Calculated properties

At the PBEsol level, rhombohedral Al2PAs (11-20) (R3m) (9.9 Å film) shows an ionization potential of 5.50 eV. At the revPBE level, GaAl3As4 (Amm2) (remark: doubtful: it includes the strain energy of another functional's geometry) shows a formation energy of -0.45 eV/atom. According to r²SCAN, Cd_{In} in tetragonal ScGaInSb3 (I4mm) (1 in 5) has a density of states within about 0.4 eV of the Fermi level of 0.425 states/eV per atom. At the PBE level, rhombohedral NiMgO2 (11-20) (R-3m) (7.5 Å film) shows a surface energy of 1.86 J/m2. According to PBEsol, neutral Ti_{Si} (next to 4 Si, 2 Ti and 2 Zr) in orthorhombic Ti3ZrSi8 (Amm2) (36-atom cell) has a density of states within about 0.4 eV of the Fermi level of 0.384 states/eV per atom. At the HSE06@PBE level, rhombohedral GaInN2 (11-20) (R3m) (6.8 Å film) shows an electron affinity of 4.53 eV. At the r²SCAN+SOC level, Hf_{Ti} in tetragonal CuAuTi2Si4 (P-4m2) (1 in 8) (remark: doubtful: it includes the strain energy of another functional's geometry) shows a substitution energy of -0.05 eV. At the LDA level, an ultrathin sheet of monoclinic BiSbTe3 (P2/m) (1 layer) shows a calculated smallest direct gap of 1.006 eV. At the HSE06@PBE level, orthorhombic ZnSiN2 (100) (7.9 Å film) shows a calculated band gap of 3.44 eV. According to LDA, SnPbGeSi (Pmm2) has a volume of 28.1 Å³/atom. According to revPBE+D3, rhombohedral MgSiO3 (R32) (remark: doubtful) has a hole mass (harmonic mean over directions) of 2.721 m_e. At the PBE level, CoFe (Cmmm) shows a magnetic moment of 2.13 μB/atom. As measured, CoFe (ordered CsCl type, Pm-3m) has a saturation moment per atom of 2.5 μB (298 K, atomically ordered, approximate value).